First-principles data

surface dissociation step CH3NCH2* + * → CH3NCH* + H* on N/Ti-terminated TiN(100) by rev-vdW-DF2 (remark: this method missed its lab check) -> Ea from the adsorbed reactant 1.12 eV, ETS relative to the gas-phase reactant 0.07 eV